DFT results

double perovskite La2CuIrO6 (P-1), 193Ir Mössbauer spectrum
functional: r²SCAN
mean isomer shift against Ir metal: -0.95 mm/s